crystal & symmetry & functional & theoretical density [g/cc] & density of states at the Fermi level [per eV per atom] \\
\hline
Cu$_2$VO$_3$ & P-1 & r2SCAN+U & 5.70 & 0.031 \\